HfZrCoP [#2], SL with (m, n) = (2, 2)
functional: MACE-MPA-0 (machine-learned potential)
G_Hill: 66.50 GPa
modulus of elasticity (Hill average): 172.0 GPa
Poisson's ratio (Hill): 0.293
longitudinal sound velocity vl (polycrystalline): 4.977 km s⁻¹
polycrystalline transverse sound velocity: 2.693 km s⁻¹
θD from elastic constants: 353.0 K

Fe4Co [I4/m]
functional: PBEsol
lattice parameter a: 6.270 Å
lattice constant c: 2.797 Å
ρ_calc: 8.527 g cm⁻³
⟨dNN⟩: 2.421 Å
Fe–neighbour distance averaged over the 8 closest atoms: 2.428 Å

Nb₂Mo₂W₂IrPt [#1], SL with (m, n) = (4, 4)
functional: r2SCAN
W–neighbour distance averaged over the 14 closest atoms: 2.930 Å

InGaTe₂, sheet, bilayer, one layer rotated by 180°, Te at the hollow site
functional: PBE+D3(BJ)
remark: doubtful
electron affinity (EA): 4.23 eV

CuAu-ordered Ga₂AsP, SL with (m, n) = (1, 1)
functional: PBE
θD from elastic constants: 371.0 K

ZrWN₂ [#164], SL with (m, n) = (3, 3)
functional: PBEsol
ΔHf: -0.91 eV atom⁻¹

HfZrCN [#156], SL with (m, n) = (4, 4)
functional: PET-MAD-S 1.6 (machine-learned potential)
volume per atom: 12.3 A^3/atom

Ge₂SnSiO₈ [#1], SL with (m, n) = (2, 2)
functional: RPBE
directional harmonic mean hole mass ⟨1/mh*⟩⁻¹: 3.810 m_0